Calculated properties

Cl interstitial at the Y$_3$Si$_5$(0001)/Si(111) interface (at a coverage of 1.3 × 10¹⁴ atoms cm⁻²) was studied in HSE06 (remark: another sort of site lies lower; a lone dopant may differ; an idealized interface; the same calculation in r2SCAN failed its lab check), where its E(impurity at interface) − E(impurity in bulk Si) equals -3.08 eV, its E(solute at interface) − E(solute in bulk Y$_3$Si$_5$) equals -1.08 eV, its dopant energy difference (Y$_3$Si$_5$ interior minus Si interior) equals -2.00 eV and its Schottky barrier height change for electrons relative to the clean interface equals 0.06 eV.

NiSi$_2$(110)/Si(110) junction with Sc replacing Ni at the interface (at a coverage of 1.59 × 10¹⁴ atoms cm⁻²) was studied in r2SCAN (remark: another sort of site lies lower; a lone dopant may differ; an idealized interface; this method failed its lab check), where its E(solute at interface) − E(solute in bulk NiSi$_2$) equals -1.55 eV and its Schottky barrier height change for electrons relative to the clean interface equals -0.16 eV.